DFT results

AgRb2As [Cmcm, No. 63] (start: r²SCAN) was studied in GW (G0W0@r²SCAN), where its calculated band gap equals 2.16 eV.